Simulation summary

According to RPBE//rev-vdW-DF2, the reaction MoH2Cp2(g) + 6 O3(g) → Mo(s) + 8 CO2(g) + 2 CO(g) + 6 H2(g) (remark: this method missed its lab check, putting depositions too far uphill) has an electronic reaction energy of -42.91 eV, a reaction free energy with each gas at 1 bar (200 °C) of -49.29 eV, a reaction free energy with each gas at 1 bar (300 °C) of -50.47 eV and a reaction free energy with each gas at 1 bar (400 °C) of -51.66 eV. According to rev-vdW-DF2, BH* → B* + H* on Ru(10-15) (remark: not checked against measurements) has a reaction energy (each species adsorbed separately) of -0.26 eV. At the PBEsol on r2SCAN+rVV10 geometries level, a slab model of the monoclinic HfO2 (010) surface (P21/c, free-standing, 12 cation layers) (bare) (remark: not checked against measurements) shows a surface energy (mean of both faces) of 1.50 J/m², an energy relative to the bulk monoclinic (P21/c) phase of 205.3 meV per cation and a magnitude of the difference between its faces' vacuum levels of 0.00 eV. According to r2SCAN meta-GGA, O at an interstitial site next to a Ti substitutional on Si in 4H-carborundum (4H polytype, charge 0, Cs symmetry, atom: the defect's O, with 1 C, 1 Si and 1 Ti as neighbours) (remark: the structure may be metastable in r2SCAN) has an on-site force constant (stiffest axis, with all other atoms held) of 61.5 eV/Å², an on-site force constant (middle axis, with all other atoms held) of 23.1 eV/Å² and an on-site force constant (softest axis, with all other atoms held) of 3.80 eV/Å². At the r2SCAN+rVV10 level, one NH3 molecule in a-SiN:H with 20 at.% H (Si44N62H26 model) (at one cell's lowest site, centred 0.93 Å from the nearest atom of the undisturbed glass, closest contact N to H 1.89 Å, at rest) (remark: the glass is a bond-switching model; for the intact gas, which may also react with the glass; counted from a lower form of the glass) shows a Bader charge of the molecule of 0.01 e, a longest bond length in the molecule of 1.024 Å, a largest displacement of an atom of the glass of 3.87 Å and a strain energy of the glass of 0.12 eV. At the PBEsol + Boltzmann transport with a constant mean free path level, Ca1 In2 Ni1 (Cmcm) (r2SCAN structure, axes a < c < b) (remark: the same calculation in r2SCAN missed its lab check; a component's sign depends on the scattering that is assumed) shows an ordinary weak-field Hall coefficient at 295 K (negative if electron-like) (field along a) of -0.666 ×10⁻¹⁰ m³/C, an ordinary weak-field Hall coefficient at 295 K (negative if electron-like) (field along b) of 3.35 ×10⁻¹⁰ m³/C, an ordinary weak-field Hall coefficient at 295 K (negative if electron-like) (field along c) of -1.17 ×10⁻¹⁰ m³/C and an ordinary weak-field Hall coefficient at 295 K (negative if electron-like) (averaged over directions) of 0.503 ×10⁻¹⁰ m³/C. According to HSE06 ΔSCF on r2SCAN geometries, a B substitutional next to an As substitutional in C (carbon) (Fd-3m) (charge 0, atom: B with 3 C at 1.55 Å and 1 As at 1.78 Å, part of the defect) (remark: such values missed their lab check, which had only other elements) has a core-level B 1s binding-energy shift (relative to B on C's site at charge -1) of 1.08 eV. At the harmonic transition-state theory on RPBE//rev-vdW-DF2 level, the reaction AlH(CH3)I* → Al(CH3)I* + H* on Al/Sc-terminated Al3Sc(111) shows a log10 of the forward rate constant in s⁻¹ (200 °C) of 13.0, a log10 of the forward rate constant in s⁻¹ (300 °C) of 13.1, a log10 of the forward rate constant in s⁻¹ (400 °C) of 13.1, a log10 of the backward rate constant in s⁻¹ (300 °C, per site at unit coverages) of 9.8 and a log10 of the reaction probability per collision from the gas (300 °C) of 0.0. At the scalar-relativistic PBE0 level, an isolated system of one neutral aluminum atom and one neutral chromium atom (lowest electronic state found, relative to the separate atoms) (remark: not checked against measurements) shows an interaction energy (1 Å apart) of 64.76 eV, an interaction energy (1.1 Å apart) of 40.88 eV, an interaction energy (1.2 Å apart) of 26.56 eV, an interaction energy (1.3 Å apart) of 17.66 eV, an interaction energy (1.4 Å apart) of 11.92 eV and an interaction energy (1.5 Å apart) of 8.158 eV. According to r2SCAN+rVV10, the reaction SiHCl2* → SiCl2* + H* (decomposition of an adsorbed fragment; the group's H moves to a surface Ge atom that is two bonds from its site, and its Si atom bonds to a surface Ge atom that is three or more bonds from its site) at the two atoms of one dimer (Ge-SiHCl2 and Ge-H) on otherwise clean silicon (001)-(2×1) surface whose top atomic layer is germanium (2.36 nm² cell) (remark: not checked against measurements; a bare dimer is flat rather than buckled in some state) has a reaction energy of 1.51 eV and a reaction energy (to the product, at the best site found) of -0.40 eV. At the LC-ωPBE-D3(BJ)/SMD//B3LYP-D4 level, Si–O scission (cluster: Si(CH3)(OH)2-OH, model for: low-k SiCOH, etchant: aq. HF with H3O⁺) (3 further explicit waters, etchant at 1 mol/L, its parts already together, associative path) (remark: this method missed its lab check) shows a Gibbs energy barrier at 25 °C (largest rise from the reactants or any minimum reached first) of 69.0 kJ/mol and a log10 of the Eyring rate per bond in s⁻¹ (25 °C, 1 mol/L of preassociated etchant) of 0.7. According to HSE06 hybrid DFT, O-vacancy defect near the interface of an amorphous SiO2 film on amorphous InGaZnO4 (0.1 Å into the amorphous SiO2 from interface 2, total charge +2, reaction: H in the O vacancy + H on a nearby anion → the vacancy + H2) (remark: one path at one site in one model; a doubtful saddle; no saddle lies above both ends; not checked against measurements) has a forward barrier of 2.00 eV. At the r2SCAN+rVV10 level, indium and niobium co-doped tetragonal-phase HfO2 (P42/nmc), at 3.12% and 3.12% of cation sites, respectively (stress-free, one quasi-random Hf30InNbO64 cell) (remark: this method missed its lab check) shows an energy relative to the polar Pca21 phase of 74.4 meV per formula unit. At the DD-PBE0 level, chlorine substituting for oxygen in amorphous Ga2O3 (mean over sites) (remark: a learned potential made the glass; not checked against measurements) shows a transition level below conduction band (+1/-1) of 0.58 eV. At the DFT (PBEsol) level, Al2O3 (aluminium oxide) (R-3c) (corundum-type structure, in shear on (0001) along [2-1-10], other stresses relaxed) (remark: the same calculation in r2SCAN missed its lab check) shows an ideal shear strength (first peak of the true stress) of 18.8 GPa. According to r2SCAN + transition-state theory, an O vacancy in amorphous Ga-Zn oxide (Ga:Zn = 2:1) (168-atom sample no. 4) (remark: a learned potential made the glass; not checked against measurements) has an activation energy of the defect's diffusivity (charge +2, 100 to 400 °C) of 1.38 eV and a log10 of the diffusivity's Arrhenius prefactor in cm²/s (charge +2, 100 to 400 °C) of -1.7.